Relaxed structures from a DFT study of one NO molecule in amorphous TiSi2O6

They can include metastable forms, forms that only their symmetry keeps from distorting, and reference structures, such as a clean host or a free molecule. Many lattices were held, and may come from another functional. Learned potentials proposed many of the starting structures, and made any amorphous part.

A cell of the film with one added NO (1 N, 73 O, 24 Si and 12 Ti atoms, net moment 1 μB), relaxed in r2SCAN+rVV10:
110
Lattice="11.795 0.0352 -0.0403 0.0325 11.7829 0.3446 -0.0397 0.3433 11.582" pbc="T T T"
O 5.939 0.819 0.177
Si 5.584 5.546 0.364
Si 4.383 0.48 0.532
O 3.574 1.86 0.476
Si 7.386 0.376 0.776
O 10.931 1.568 0.818
Si 9.549 2.373 0.839
Si 0.125 0.232 0.945
O 1.711 4.179 1.066
O 4.608 4.483 1.063
O 3.015 7.275 1.147
O 0.439 7.857 1.084
O 8.274 1.581 1.46
Ti 3.299 3.312 1.508
O 9.642 3.853 1.452
O 6.121 6.567 1.519
O 1.396 0.536 1.914
O 11.072 10.854 1.917
O 10.837 6.062 2.245
O 7.078 11.11 2.311
O 4.479 11.634 2.407
Si 11.741 7.369 2.509
Si 9.699 4.988 2.611
O 8.283 5.725 2.734
O 2.696 9.572 2.754
Ti 2.864 7.819 2.89
Si 6.777 6.24 2.971
O 3.412 2.716 3.157
O 10.885 8.548 3.205
Si 5.795 11.262 3.321
O 1.295 7.055 3.411
Si 11.077 10.148 3.387
Ti 2.188 11.193 3.49
O 5.872 5.119 3.705
O 6.83 7.563 3.922
O 6.014 0.69 4.018
O 10.074 4.256 4.002
O 4.241 7.556 4.029
O 5.559 9.882 4.085
O 0.647 10.528 4.204
O 9.83 10.651 4.256
O 3.08 0.253 4.405
O 7.131 3.036 4.553
Si 5.548 8.341 4.557
O 8.51 0.84 4.924
Ti 3.349 2.028 4.912
Si 7.044 1.484 5.008
Si 5.973 4.115 4.967
O 1.672 2.572 5.285
O 4.64 3.329 5.384
Si 10.38 4.821 5.475
O 11.261 6.22 5.464
Si 9.359 11.29 5.644
O 9.087 5.489 6.222
O 5.554 8.303 6.172
O 6.431 4.974 6.279
O 11.077 3.684 6.366
O 8.398 10.202 6.364
O 6.495 1.427 6.515
O 10.598 11.685 6.601
O 3.717 1.288 6.785
Ti 0.875 2.904 6.84
Ti 10.361 7.084 6.802
O 4.315 10.437 7.142
O 8.459 7.682 7.227
O 11.022 8.713 7.275
Ti 7.524 5.845 7.382
Si 5.21 9.154 7.517
Si 11.041 0.342 7.739
O 0.444 1.373 7.712
Si 8.157 9.261 7.657
O 2.01 3.959 7.757
Ti 5.509 1.918 7.977
Si 3.809 11.712 8.011
O 6.656 9.522 8.161
O 10.869 6.184 8.265
O 9.768 1.002 8.512
O 3.75 5.815 8.473
O 6.316 6.574 8.536
O 4.491 3.304 8.623
O 4.393 8.307 8.626
O 4.982 0.362 8.706
Si 3.24 4.306 8.746
O 8.189 4.717 8.671
Si 10.799 9.352 8.777
O 9.183 9.648 8.852
O 11.554 10.786 8.894
O 2.505 11.364 8.894
O 7.052 2.1 9.062
Si 4.828 6.824 9.117
Ti 8.535 1.492 9.707
O 11.256 8.31 9.906
Ti 11.096 6.45 10.019
O 2.626 4.285 10.258
Ti 8.352 4.812 10.429
O 11.738 4.733 10.505
Ti 2.102 11.04 10.629
O 9.431 6.207 10.71
O 4.842 6.701 10.733
O 9.081 3.014 10.824
O 2.003 9.249 10.84
O 1.388 6.609 10.856
Si 1.431 4.939 11.115
O 6.828 5.08 11.315
N 7.094 8.958 11.256
O 6.216 9.725 11.288
O 0.698 11.941 11.415
O 8.281 12.082 11.408
O 3.583 11.539 11.533
Si 1.724 7.961 11.752

A cell of the film with one added NO (1 N, 73 O, 24 Si and 12 Ti atoms, net moment 1 μB), relaxed in r2SCAN+rVV10:
110
Lattice="11.795 0.0352 -0.0403 0.0325 11.7829 0.3446 -0.0397 0.3433 11.582" pbc="T T T"
O 5.927 0.822 0.178
Si 5.577 5.564 0.365
Si 4.372 0.481 0.537
O 3.559 1.859 0.481
Si 7.375 0.372 0.77
O 10.923 1.555 0.813
Si 9.541 2.361 0.834
Si 0.118 0.221 0.952
O 4.601 4.49 1.049
O 1.706 4.168 1.073
O 0.412 7.855 1.085
O 2.989 7.279 1.206
O 9.632 3.841 1.448
O 8.268 1.569 1.46
Ti 3.299 3.316 1.512
O 6.114 6.573 1.527
O 1.382 0.532 1.929
O 11.065 10.843 1.925
O 10.802 6.058 2.233
O 7.064 11.095 2.294
O 4.47 11.634 2.411
Si 11.717 7.355 2.507
Si 9.68 4.973 2.61
O 8.261 5.698 2.736
O 2.675 9.579 2.756
Si 6.763 6.234 2.976
Ti 2.832 7.827 2.952
O 3.417 2.718 3.16
O 10.876 8.539 3.217
Si 5.79 11.254 3.315
O 1.263 7.007 3.401
Si 11.063 10.14 3.395
Ti 2.172 11.19 3.505
O 5.855 5.113 3.709
O 6.845 7.55 3.938
O 6.019 0.679 4.01
O 10.063 4.246 4.001
O 4.271 7.526 4.009
O 5.558 9.872 4.077
O 0.628 10.523 4.222
O 9.812 10.645 4.259
O 3.071 0.255 4.413
O 7.119 3.031 4.556
Si 5.558 8.335 4.555
O 8.504 0.84 4.936
Ti 3.336 2.031 4.915
Si 7.034 1.478 5.01
Si 5.963 4.111 4.97
O 1.66 2.582 5.28
O 4.631 3.326 5.395
Si 10.364 4.815 5.474
O 11.238 6.218 5.46
Si 9.351 11.286 5.649
N 2.34 8.541 5.692
O 9.073 5.48 6.229
O 5.54 8.315 6.172
O 6.421 4.969 6.283
O 11.069 3.683 6.367
O 8.391 10.2 6.375
O 6.472 1.418 6.511
O 1.903 7.853 6.521
O 10.595 11.68 6.599
O 3.691 1.303 6.796
Ti 0.869 2.908 6.839
Ti 10.345 7.076 6.806
O 8.449 7.677 7.235
O 4.345 10.471 7.154
O 11.012 8.709 7.264
Ti 7.508 5.845 7.387
Si 5.213 9.17 7.521
Si 11.04 0.341 7.737
O 0.441 1.373 7.708
Si 8.156 9.259 7.669
O 1.999 3.97 7.756
Ti 5.498 1.942 7.972
Si 3.804 11.729 8.024
O 6.657 9.514 8.178
O 10.868 6.182 8.267
O 9.767 0.998 8.513
O 3.718 5.84 8.482
O 6.291 6.578 8.53
O 4.49 3.337 8.614
O 4.378 8.324 8.619
O 4.963 0.402 8.724
Si 3.227 4.322 8.746
O 8.177 4.729 8.683
Si 10.804 9.349 8.77
O 9.19 9.642 8.857
O 11.559 10.782 8.886
O 2.504 11.348 8.9
O 7.051 2.113 9.046
Si 4.808 6.842 9.118
Ti 8.523 1.488 9.699
O 11.271 8.308 9.895
Ti 11.099 6.452 10.021
O 2.62 4.285 10.26
Ti 8.351 4.815 10.439
O 11.738 4.736 10.509
Ti 2.102 11.028 10.638
O 9.433 6.213 10.71
O 4.838 6.727 10.736
O 9.07 3.006 10.822
O 1.393 6.608 10.879
O 2.01 9.24 10.866
Si 1.429 4.938 11.124
O 6.824 5.102 11.312
O 0.698 11.926 11.426
O 8.261 12.078 11.397
O 3.586 11.533 11.536
Si 1.719 7.957 11.785

A cell of the film with one added NO (1 N, 73 O, 24 Si and 12 Ti atoms, net moment 1 μB), relaxed in r2SCAN+rVV10:
110
Lattice="11.795 0.0352 -0.0403 0.0325 11.7829 0.3446 -0.0397 0.3433 11.582" pbc="T T T"
O 5.924 0.823 0.168
Si 5.588 5.557 0.359
Si 4.368 0.485 0.525
O 3.559 1.865 0.466
Si 7.373 0.381 0.764
O 10.922 1.564 0.818
Si 9.541 2.371 0.829
Si 0.119 0.23 0.942
O 4.608 4.489 1.047
O 1.708 4.185 1.051
O 3.006 7.282 1.142
O 0.429 7.858 1.076
O 9.631 3.856 1.435
O 8.263 1.583 1.451
Ti 3.296 3.322 1.496
O 6.119 6.574 1.516
O 1.391 0.533 1.911
O 11.071 10.848 1.912
O 10.829 6.06 2.235
O 7.062 11.107 2.291
O 4.465 11.638 2.4
Si 11.736 7.364 2.502
Si 9.69 4.986 2.599
O 8.278 5.727 2.727
O 2.689 9.568 2.764
Ti 2.859 7.814 2.89
Si 6.773 6.247 2.966
O 3.407 2.726 3.145
O 10.886 8.545 3.205
Si 5.785 11.263 3.309
O 1.291 7.039 3.397
Si 11.074 10.146 3.384
Ti 2.182 11.193 3.49
O 5.869 5.124 3.701
O 6.832 7.567 3.922
O 6.01 0.692 4.002
O 10.062 4.247 3.988
O 4.249 7.547 4.011
O 5.55 9.884 4.075
O 0.64 10.529 4.206
O 9.825 10.652 4.248
O 3.073 0.262 4.399
O 7.124 3.038 4.546
Si 5.545 8.344 4.549
O 8.504 0.843 4.913
Ti 3.34 2.038 4.901
Si 7.036 1.485 4.997
Si 5.97 4.12 4.962
O 1.665 2.586 5.273
O 4.633 3.336 5.376
O 11.241 6.224 5.433
Si 10.368 4.821 5.458
Si 9.355 11.295 5.635
O 9.079 5.49 6.212
O 5.544 8.313 6.165
O 6.427 4.974 6.278
O 11.07 3.691 6.353
O 2.266 8.066 6.355
O 8.394 10.209 6.358
O 6.482 1.425 6.502
O 10.594 11.696 6.589
O 3.703 1.303 6.778
Ti 0.87 2.918 6.829
Ti 10.357 7.086 6.786
O 4.323 10.458 7.138
N 1.672 7.61 7.246
O 8.456 7.687 7.217
O 11.003 8.731 7.253
Ti 7.523 5.85 7.376
Si 5.21 9.168 7.51
Si 11.039 0.353 7.727
O 0.44 1.385 7.701
O 2.004 3.985 7.737
Si 8.155 9.267 7.651
Ti 5.502 1.935 7.962
Si 3.802 11.727 8.004
O 6.655 9.527 8.156
O 10.845 6.186 8.253
O 9.765 1.009 8.503
O 3.744 5.838 8.461
O 6.314 6.585 8.527
O 4.487 3.327 8.601
O 4.396 8.324 8.624
O 4.967 0.388 8.703
Si 3.235 4.325 8.729
O 8.188 4.729 8.672
Si 10.795 9.362 8.763
O 9.182 9.655 8.844
O 11.555 10.793 8.878
O 2.498 11.366 8.883
O 7.048 2.113 9.043
Si 4.829 6.84 9.112
Ti 8.524 1.493 9.693
O 11.257 8.317 9.887
Ti 11.096 6.459 10.002
O 2.625 4.297 10.242
Ti 8.36 4.819 10.429
O 11.737 4.74 10.486
Ti 2.092 11.044 10.619
O 9.435 6.219 10.707
O 4.849 6.714 10.726
O 9.077 3.01 10.814
O 1.384 6.617 10.846
O 1.994 9.256 10.835
Si 1.428 4.947 11.1
O 6.834 5.094 11.31
O 0.691 11.945 11.409
O 8.264 12.086 11.395
O 3.577 11.539 11.525
Si 1.716 7.966 11.747

A cell of the film with one added NO (1 N, 73 O, 24 Si and 12 Ti atoms, net moment 1 μB), relaxed in r2SCAN+rVV10:
110
Lattice="11.795 0.0352 -0.0403 0.0325 11.7829 0.3446 -0.0397 0.3433 11.582" pbc="T T T"
O 5.94 0.795 0.229
Si 5.574 5.532 0.392
O 3.568 1.828 0.505
Si 4.381 0.452 0.57
Si 7.389 0.356 0.828
O 10.927 1.503 0.768
Si 0.115 0.168 0.949
Si 9.563 2.338 0.852
O 1.713 4.156 1.113
O 4.614 4.458 1.098
O 0.475 7.852 1.108
O 3.038 7.233 1.172
O 8.292 1.556 1.5
Ti 3.301 3.285 1.537
O 9.658 3.819 1.467
O 6.094 6.569 1.536
O 1.395 0.471 1.912
O 11.045 10.818 1.949
O 10.881 6.021 2.23
O 7.072 11.098 2.368
O 4.47 11.609 2.449
Si 11.769 7.336 2.52
Si 9.7 4.992 2.588
O 8.303 5.767 2.652
O 2.725 9.523 2.787
Ti 2.891 7.771 2.919
Si 6.795 6.244 2.963
O 3.401 2.676 3.18
O 10.892 8.498 3.215
N 11.706 2.545 3.362
O 1.315 7.015 3.432
Si 11.074 10.097 3.412
Si 5.784 11.245 3.372
Ti 2.197 11.147 3.504
O 5.941 5.09 3.709
O 11.272 1.595 3.884
O 6.849 7.553 3.933
O 9.994 4.302 4.018
O 5.984 0.677 4.073
O 4.263 7.516 4.069
O 5.555 9.861 4.131
O 0.654 10.477 4.209
O 9.832 10.557 4.312
O 3.054 0.222 4.431
O 7.176 3.001 4.576
Si 5.567 8.314 4.588
O 8.503 0.77 4.921
Ti 3.403 1.99 4.942
Si 7.058 1.454 5.041
Si 6.024 4.091 4.975
O 1.771 2.581 5.388
O 4.689 3.3 5.378
Si 10.374 4.827 5.487
O 11.253 6.225 5.478
Si 9.349 11.229 5.678
O 5.593 8.267 6.203
O 11.096 3.666 6.322
O 6.454 4.955 6.291
O 9.099 5.474 6.275
O 8.372 10.164 6.413
O 6.542 1.418 6.559
O 10.573 11.63 6.649
O 3.783 1.243 6.802
Ti 10.369 7.064 6.844
Ti 0.873 2.889 6.884
O 4.34 10.395 7.166
O 8.471 7.652 7.288
O 11.032 8.689 7.314
Ti 7.528 5.822 7.416
Si 5.225 9.108 7.549
O 0.43 1.344 7.724
Si 8.158 9.23 7.716
Si 11.036 0.306 7.772
O 1.975 3.927 7.852
Ti 5.525 1.883 8.011
Si 3.843 11.671 8.036
O 6.656 9.469 8.229
O 10.902 6.149 8.291
O 3.748 5.766 8.5
O 9.77 0.968 8.557
O 6.31 6.539 8.566
O 4.378 8.26 8.634
O 5.012 0.318 8.736
O 4.48 3.253 8.653
O 8.182 4.684 8.7
Si 3.238 4.263 8.8
Si 10.81 9.326 8.818
O 9.196 9.627 8.895
O 11.569 10.757 8.929
O 2.528 11.343 8.912
O 7.053 2.073 9.112
Si 4.818 6.785 9.138
Ti 8.53 1.446 9.75
O 11.264 8.275 9.941
Ti 11.11 6.413 10.047
O 2.653 4.257 10.324
O 11.753 4.697 10.538
Ti 8.345 4.782 10.457
Ti 2.126 10.997 10.645
O 9.44 6.168 10.73
O 9.068 2.984 10.848
O 4.83 6.674 10.754
O 2.045 9.204 10.845
O 1.396 6.576 10.889
Si 1.44 4.908 11.159
O 6.826 5.074 11.346
O 0.701 11.855 11.431
O 8.271 12.044 11.457
O 3.6 11.503 11.566
Si 1.753 7.929 11.774

A cell of the film with one added NO (1 N, 73 O, 24 Si and 12 Ti atoms, net moment 1 μB), relaxed in r2SCAN+rVV10:
110
Lattice="11.795 0.0352 -0.0403 0.0325 11.7829 0.3446 -0.0397 0.3433 11.582" pbc="T T T"
O 5.906 0.898 0.162
Si 5.555 5.634 0.354
Si 4.35 0.558 0.522
O 3.537 1.936 0.463
Si 7.354 0.452 0.758
O 10.901 1.641 0.796
Si 9.519 2.446 0.82
Si 0.089 0.302 0.933
O 4.574 4.568 1.041
O 1.676 4.25 1.055
O 0.396 7.934 1.069
O 2.969 7.346 1.154
O 8.247 1.651 1.446
O 9.612 3.925 1.435
Ti 3.269 3.393 1.493
O 6.1 6.645 1.51
O 1.355 0.603 1.91
O 11.025 10.929 1.899
O 10.807 6.13 2.23
O 7.045 11.177 2.284
O 4.451 11.713 2.395
Si 11.7 7.445 2.494
Si 9.67 5.056 2.598
O 8.256 5.793 2.725
O 2.667 9.656 2.732
Ti 2.827 7.904 2.894
Si 6.75 6.314 2.961
O 3.38 2.794 3.141
O 10.829 8.619 3.183
Si 5.767 11.333 3.302
O 1.249 7.142 3.404
Si 11.024 10.219 3.367
Ti 2.141 11.258 3.488
O 5.843 5.19 3.69
O 6.814 7.631 3.921
O 5.993 0.758 3.999
O 10.046 4.324 3.988
O 4.235 7.613 3.986
O 5.533 9.952 4.066
O 0.595 10.587 4.186
O 9.781 10.726 4.238
O 3.038 0.33 4.393
O 7.097 3.11 4.545
Si 5.524 8.411 4.538
O 8.481 0.92 4.923
Ti 3.308 2.105 4.896
Si 7.011 1.557 4.997
Si 5.938 4.188 4.953
O 1.634 2.657 5.268
O 4.604 3.401 5.369
O 11.217 6.298 5.449
Si 10.342 4.894 5.462
Si 9.325 11.364 5.632
N 2.1 8.621 6.029
O 9.046 5.559 6.207
O 5.507 8.381 6.154
O 6.389 5.047 6.268
O 11.041 3.762 6.358
O 8.362 10.279 6.356
O 6.45 1.496 6.498
O 1.995 7.559 6.493
O 10.57 11.754 6.581
O 3.67 1.367 6.772
Ti 0.841 2.984 6.826
Ti 10.314 7.156 6.79
O 4.286 10.518 7.129
O 8.418 7.756 7.214
O 10.98 8.786 7.253
Ti 7.483 5.919 7.368
Si 5.18 9.233 7.503
Si 8.124 9.336 7.649
Si 11.012 0.415 7.72
O 0.413 1.448 7.693
O 1.974 4.041 7.744
Ti 5.472 1.998 7.961
Si 3.77 11.791 7.997
O 10.832 6.256 8.249
O 6.622 9.593 8.153
O 9.738 1.074 8.493
O 3.712 5.896 8.472
O 6.278 6.656 8.521
O 4.456 3.385 8.607
O 4.352 8.386 8.604
O 4.941 0.445 8.692
Si 3.204 4.385 8.735
O 8.148 4.794 8.659
Si 10.768 9.426 8.757
O 9.154 9.719 8.84
O 11.525 10.858 8.874
O 2.47 11.433 8.884
O 7.021 2.176 9.039
Si 4.792 6.908 9.107
Ti 8.5 1.562 9.686
O 11.233 8.382 9.882
Ti 11.066 6.524 10.002
O 2.591 4.358 10.247
Ti 8.319 4.886 10.415
O 11.705 4.808 10.491
Ti 2.076 11.11 10.622
O 9.4 6.283 10.692
O 4.819 6.799 10.724
O 9.046 3.085 10.806
O 1.355 6.683 10.849
O 1.977 9.319 10.835
O 8.212 0.374 11.044
Si 1.396 5.012 11.104
O 6.796 5.165 11.298
O 0.671 12.008 11.407
O 3.562 11.611 11.521
Si 1.688 8.033 11.748

A cell of the film with one added NO (1 N, 73 O, 24 Si and 12 Ti atoms, net moment 1 μB), relaxed in r2SCAN+rVV10:
110
Lattice="11.7657 0.1765 -0.2044 0.1759 11.9293 0.0032 -0.2019 0.0015 11.8138" pbc="T T T"
O 9.021 7.471 0.325
O 11.728 0.576 0.438
Si 7.572 8.29 0.414
O 7.041 2.15 0.508
O 10.189 10.563 0.562
O 3.561 2.417 0.748
O 9.732 2.559 0.875
Si 4.771 7.421 1.06
O 6.399 7.42 1.089
O 7.585 9.73 1.143
O 4.237 8.944 1.173
Ti 11.562 2.191 1.289
Ti 2.898 10.13 1.381
Si 8.339 2.084 1.483
Ti 8.935 10.697 1.81
O 8.356 0.467 1.904
O 1.443 9.259 2.047
Si 2.875 2.933 2.114
O 2.627 4.55 2.062
O 1.457 2.239 2.339
O 4.231 6.606 2.327
O 11.291 4.562 2.447
O 3.527 11.439 2.458
O 8.031 2.923 2.841
O 11.074 8.247 2.923
Si 2.95 5.843 2.955
O 10.937 1.608 3.063
O 1.668 6.829 3.052
O 4.004 2.636 3.246
Si 0.933 8.256 3.205
N 10.82 4.753 3.494
O 9.001 9.783 3.576
O 6.233 10.9 3.626
O 8.827 7.171 3.878
Si 9.886 8.387 4.009
Ti 4.442 11.225 3.979
Si 7.814 2.373 4.344
O 6.301 1.844 4.437
Si 10.509 1.174 4.529
O 3.346 5.402 4.451
Si 4.726 2.181 4.61
O 8.859 1.172 4.67
O 1.192 8.946 4.665
O 3.886 9.681 4.663
Ti 7.39 10.123 4.689
O 11.101 11.521 4.814
O 5.96 5.643 4.858
Ti 7.381 6.791 4.983
O 4.077 0.755 5.057
O 6.79 8.494 5.145
O 8.087 3.577 5.404
Si 4.565 5.024 5.441
O 10.459 8.754 5.49
O 4.63 3.417 5.649
O 11.071 2.046 5.795
Ti 0.112 9.974 5.825
Ti 2.947 9.316 6.198
O 7.422 11.032 6.225
O 8.288 6.26 6.42
O 1.679 10.584 6.475
O 2.458 7.647 6.749
Ti 8.538 4.508 6.861
O 4.199 5.667 6.872
O 10.318 4.264 7.247
O 1.563 5.244 7.393
O 4.17 9.744 7.434
Si 2.826 6.26 7.504
O 8.571 9.073 7.493
Ti 10.934 2.239 7.616
O 10.951 6.871 7.567
O 11.479 9.889 7.692
Si 7.758 10.459 7.718
Ti 10.23 8.46 7.894
O 11.407 0.551 8.087
O 7.277 4.397 8.137
Ti -0.036 5.118 8.236
O 9.255 2.115 8.339
O 8.656 11.548 8.481
O 6.451 10.188 8.568
Si 4.92 9.854 8.859
Si 0.278 10.904 8.921
O 0.325 3.025 8.956
O 3.139 6.506 9.071
O 1.875 10.892 9.088
Si 8.56 1.004 9.309
Si 7.069 5.198 9.529
O 5.731 6.083 9.511
O 8.394 6.128 9.749
O 9.945 8.243 9.682
O 4.708 8.501 9.691
O 7.12 1.574 9.752
O 4.372 11.071 9.767
Si 4.428 6.936 9.93
O 0.219 5.21 10.035
O 11.404 10.799 10.171
Si 2.884 11.499 10.197
O 2.647 1.167 10.309
Si 0.753 3.7 10.441
O 4.866 2.612 10.493
O 2.39 3.713 10.467
Si 8.734 7.536 10.473
O 9.405 0.66 10.644
O 7.339 8.44 10.585
O 7.011 4.102 10.699
Si 6.443 2.591 10.822
Si 3.327 2.488 10.962
Si 10.692 11.642 11.353
O 4.089 6.724 11.499
O 2.432 10.841 11.597
O 0.14 3.051 11.755

A cell of the film with one added NO (1 N, 73 O, 24 Si and 12 Ti atoms, net moment 1 μB), relaxed in r2SCAN+rVV10:
110
Lattice="11.7657 0.1765 -0.2044 0.1759 11.9293 0.0032 -0.2019 0.0015 11.8138" pbc="T T T"
O 9.017 7.463 0.327
Si 7.569 8.283 0.42
O 11.716 0.567 0.459
O 7.036 2.144 0.511
O 10.182 10.55 0.559
O 3.571 2.441 0.75
O 9.724 2.564 0.866
Si 4.767 7.423 1.066
O 6.395 7.413 1.094
O 4.241 8.948 1.186
O 7.583 9.721 1.154
Ti 11.565 2.204 1.292
Ti 2.898 10.132 1.389
Si 8.337 2.08 1.482
Ti 8.936 10.692 1.811
O 8.362 0.463 1.902
Si 2.879 2.938 2.119
O 2.605 4.552 2.08
O 1.445 9.26 2.055
N 11.243 4.45 2.246
O 1.468 2.228 2.338
O 4.222 6.604 2.329
O 3.527 11.447 2.458
O 8.033 2.918 2.842
O 11.072 8.254 2.932
Si 2.943 5.847 2.966
O 10.933 1.613 3.064
O 1.659 6.83 3.064
O 4.01 2.649 3.249
Si 0.931 8.261 3.215
O 10.842 4.738 3.296
O 8.998 9.786 3.584
O 6.232 10.909 3.629
O 8.833 7.172 3.896
Si 9.885 8.394 4.02
Ti 4.441 11.234 3.98
Si 7.816 2.373 4.347
O 6.301 1.851 4.446
Si 10.507 1.174 4.528
O 3.346 5.409 4.46
Si 4.727 2.19 4.616
O 8.858 1.168 4.672
O 1.193 8.95 4.673
O 3.885 9.691 4.665
Ti 7.386 10.129 4.694
O 11.104 11.521 4.814
O 5.963 5.645 4.862
Ti 7.382 6.795 4.994
O 4.073 0.764 5.057
O 6.788 8.498 5.147
O 8.097 3.579 5.403
Si 4.567 5.03 5.448
O 10.461 8.76 5.5
O 4.629 3.423 5.657
O 11.069 2.047 5.794
Ti 0.115 9.979 5.833
Ti 2.952 9.326 6.204
O 7.415 11.034 6.231
O 8.282 6.259 6.434
O 1.683 10.592 6.481
O 2.466 7.658 6.756
Ti 8.533 4.506 6.869
O 4.202 5.676 6.879
O 10.315 4.267 7.249
O 1.564 5.253 7.388
O 4.18 9.758 7.436
Si 2.827 6.267 7.507
O 8.572 9.077 7.494
Ti 10.936 2.238 7.613
O 10.951 6.873 7.569
O 11.483 9.889 7.698
Si 7.76 10.463 7.722
Ti 10.231 8.463 7.897
O 11.406 0.55 8.088
O 7.269 4.392 8.142
Ti -0.035 5.119 8.231
O 9.26 2.12 8.348
O 8.662 11.553 8.477
O 6.457 10.191 8.581
O 0.343 3.024 8.932
Si 4.925 9.858 8.864
Si 0.28 10.906 8.927
O 3.135 6.508 9.076
O 1.877 10.898 9.091
Si 8.566 1.005 9.314
Si 7.064 5.194 9.535
O 5.725 6.078 9.522
O 8.388 6.127 9.749
O 9.939 8.243 9.684
O 4.71 8.5 9.687
O 7.124 1.572 9.754
O 4.374 11.071 9.776
Si 4.424 6.938 9.935
O 0.217 5.198 10.031
O 11.407 10.8 10.176
Si 2.886 11.498 10.205
O 2.649 1.165 10.326
Si 0.762 3.687 10.424
O 4.869 2.607 10.489
O 2.399 3.714 10.455
Si 8.73 7.533 10.475
O 9.405 0.654 10.649
O 7.334 8.437 10.591
O 7.013 4.098 10.705
Si 6.445 2.587 10.824
Si 3.333 2.492 10.963
Si 10.693 11.638 11.361
O 4.08 6.734 11.503
O 2.432 10.831 11.6
O 0.153 3.014 11.726

A cell of the film with one added NO (1 N, 73 O, 24 Si and 12 Ti atoms, net moment 1 μB), relaxed in r2SCAN+rVV10:
110
Lattice="11.7657 0.1765 -0.2044 0.1759 11.9293 0.0032 -0.2019 0.0015 11.8138" pbc="T T T"
O 9.07 7.589 0.149
O 11.721 0.512 0.417
Si 7.573 8.239 0.478
O 7.051 2.275 0.558
O 10.146 10.556 0.65
O 3.501 2.361 0.759
O 9.756 2.53 0.889
Si 4.865 7.326 1.088
O 6.495 7.302 1.233
O 4.349 8.859 1.165
O 7.598 9.662 1.237
Ti 11.561 2.105 1.285
Ti 3.048 10.085 1.371
Si 8.351 2.097 1.512
O 8.299 0.476 1.896
Ti 8.89 10.7 1.91
Si 2.838 2.905 2.126
O 2.587 4.52 2.063
O 1.553 9.279 2.054
O 4.253 6.518 2.322
O 1.42 2.213 2.37
O 3.748 11.385 2.415
O 8.11 2.923 2.888
O 11.131 8.304 2.926
Si 2.948 5.805 2.956
O 1.7 6.833 3.043
O 10.915 1.543 3.079
O 3.98 2.625 3.245
Si 0.998 8.277 3.193
O 9.073 9.813 3.692
O 6.429 10.816 3.659
O 8.867 7.199 3.891
Si 9.944 8.396 4.022
Ti 4.621 11.169 3.962
O 6.31 1.846 4.389
Si 7.834 2.345 4.367
O 3.342 5.365 4.453
Si 10.51 1.139 4.562
Si 4.731 2.152 4.588
O 3.967 9.647 4.61
O 8.852 1.114 4.709
O 1.279 8.95 4.66
O 5.953 5.622 4.912
Ti 7.37 6.796 4.946
Ti 7.457 10.112 4.904
O 11.143 11.5 4.878
O 4.123 0.701 5.005
O 6.748 8.461 5.146
O 8.108 3.544 5.434
Si 4.549 4.982 5.458
O 10.596 8.643 5.51
O 4.631 3.372 5.645
O 11.046 2.032 5.826
Ti 0.214 9.965 5.844
Ti 3.032 9.295 6.154
O 6.951 11.206 6.272
O 8.29 6.313 6.409
O 1.763 10.567 6.494
Ti 8.536 4.547 6.849
O 2.529 7.657 6.778
O 4.136 5.583 6.895
O 8.594 9.481 6.915
O 10.303 4.296 7.269
O 4.285 9.743 7.348
O 1.473 5.308 7.399
Si 2.798 6.242 7.529
Ti 10.115 8.551 7.62
Si 7.627 10.598 7.63
Ti 10.936 2.223 7.655
O 10.88 6.944 7.711
O 11.476 9.886 7.677
O 11.398 0.532 8.144
O 7.278 4.38 8.116
Ti 11.67 5.342 8.081
O 9.288 2.149 8.434
O 8.504 11.667 8.427
O 6.543 9.949 8.605
Si 4.955 9.8 8.817
O 0.322 3.025 8.964
Si 0.26 10.869 8.962
O 3.093 6.43 9.111
O 1.857 10.857 9.133
O 9.447 8.552 9.328
Si 8.523 1.045 9.351
O 5.697 6.115 9.366
Si 7.033 5.238 9.468
O 8.328 6.215 9.648
O 4.553 8.493 9.647
O 4.42 11.079 9.648
O 7.116 1.665 9.816
Si 4.406 6.915 9.911
O 0.189 5.184 10.088
O 11.351 10.729 10.193
Si 2.943 11.477 10.164
O 2.697 1.147 10.274
Si 8.534 7.669 10.327
Si 0.737 3.671 10.461
O 2.371 3.693 10.486
O 4.858 2.672 10.554
O 9.341 0.574 10.664
O 6.97 4.207 10.695
O 7.065 8.367 10.679
Si 6.435 2.688 10.871
O 1.159 8.051 10.881
Si 3.316 2.474 10.976
Si 10.64 11.576 11.38
O 4.226 6.657 11.497
N 0.277 7.554 11.459
O 2.59 10.82 11.594
O 0.138 2.989 11.767
